DFT (r2SCAN) predicts that Ti6CrRh5 (space group Cmmm) has a r2SCAN resistivity of a square wire of width 8 nm at 300 K, including any spin-orbit correction of 43.7 uOhm cm, a τ_Drude (300 K, r2SCAN, SOC-corrected where applicable) of 6.1 fs, a Ziman resistivity ρe-ph at T = 77 K (r²SCAN plus SOC correction, if any) of 8.07 uOhm cm, an unscreened free-carrier plasma energy (r2SCAN meta-GGA, any SOC correction included) of 4.03 eV, a phonon-limited TCR at 300 K (r2SCAN, including any SOC correction) of 0.361 % per K and an electrical resistivity anisotropy ratio (max/min) of 1.77.
Boltzmann equation in PET-MAD, on a structure that the potential relaxed and DFT didn't gives orthorhombic MgSiN2 (magnesium silicon nitride) (space group Pna2_1) (temperature: 300) a κC/(κP + κC) at 300 K (phonon BTE, ML potential) of 0.69 %, a Γ_4ph/Γ_total of heat-carrying modes (300 K, BTE, ML potential) of 2.2 %, a phonon MFP at 50% of cumulative κL at 300 K from the Boltzmann transport equation with an MLIP of 178.5 nm, an a-axis lattice thermal conductivity at 300 K (BTE, machine-learned potential) of 46.47 W/(m·K), a κL along b at 300 K (BTE, MLIP) of 49.62 W/(m·K) and a lattice thermal conductivity along [001] at 300 K obtained by solving the BTE with MLIP force constants of 49.44 W/(m·K).
DFT (r2SCAN) predicts that monoclinic YNi3ZnAl (space group P2/m) has a bulk modulus B of 134 GPa.
the Boltzmann equation for a metal (on r2SCAN's electron-phonon coupling, with PBEsol's spin-orbit correction) predicts that orthorhombic Sc2HfN2 (space group Immm) has an electron λ_mfp (300 K, r2SCAN, any SOC correction applied) of 4.8 nm, a phonon-limited electrical resistivity at 300 K (r2SCAN, including any spin-orbit correction) of 29.04 uOhm cm, a r2SCAN resistivity of a square wire of width 8 nm at 300 K, including any spin-orbit correction of 29.9 uOhm cm, a τ_Drude (300 K, r2SCAN, SOC-corrected where applicable) of 9.9 fs, a r2SCAN electrical resistivity anisotropy ratio (max/min, including any SOC correction) of 3.65 and a r2SCAN electron-phonon resistivity at 300 K in the lowest-resistivity direction, including any SOC correction of 21.10 uOhm cm.
r2SCAN+rVV10 predicts that triclinic LaB2O4Cl (space group P-1) has a formation energy per atom of -3.00 eV per atom.
DFT (r2SCAN) predicts that the (111) surface of ZnSO4 (space group Pnma) has a surface energy per unit area of 0.60 J/m^2.
the Boltzmann equation for a metal (on r2SCAN's electron-phonon coupling, with PBEsol's spin-orbit correction) gives tetragonal Hf2NbAl (space group P4/mmm) (spin-orbit: if heavy) a phonon-limited electrical resistivity at 300 K of 47.34 uOhm cm, a r2SCAN electron-phonon resistivity at 300 K in the lowest-resistivity direction, including any SOC correction of 35.36 uOhm cm, a r2SCAN electrical resistivity anisotropy ratio (max/min, including any SOC correction) of 4.15, an electron λ_mfp (300 K, r2SCAN, any SOC correction applied) of 2.3 nm, a τ_Drude (300 K, r2SCAN, SOC-corrected where applicable) of 5.1 fs and a r2SCAN resistivity of a square wire of width 8 nm at 300 K, including any spin-orbit correction of 43.4 uOhm cm.
DFT (r2SCAN) predicts that tetragonal RbBaMn4As4 (space group P4/mmm) has a formation energy per atom of -0.80 eV per atom.
DFT (r2SCAN) predicts that orthorhombic Li3RhH4 (space group Cmcm) has a theoretical band gap Eg of 0.54 eV.
HSE06 with independent particles, at long wavelengths predicts that Ti3Sn2O10 (space group Cmm2) has a HSE06 independent-particle birefringence in the long-wavelength limit of 0.144 and a long-wavelength refractive index (HSE06-IPA) of 2.16.
r2SCAN+rVV10 gives orthorhombic Y5Cu2Te2 (space group Cmce) a formation energy per atom of -0.80 eV per atom.
AMSET without the carriers' screening of phonons (r2SCAN's bands fitted to HSE06's, with spin-orbit coupling) predicts that rhombohedral Th3PN3 (space group R-3) has a μh (AMSET, 600 K) of 4 cm²/(V s), an AMSET-calculated p-type power factor maximized over carrier concentration at 600 K of 7.9 μW/(cm K²), a p-type Seebeck coefficient S (10¹⁹ cm⁻³, 600 K, AMSET) of 518 μV/K, a p-type zT_max at 600 K for an assumed κ_lat of 0.41, a μh (AMSET, 600 K, second-best axis) of 2 cm²/(V s) and a hole POP scattering rate at 600 K (undoped crystal) of 228.2 per ps.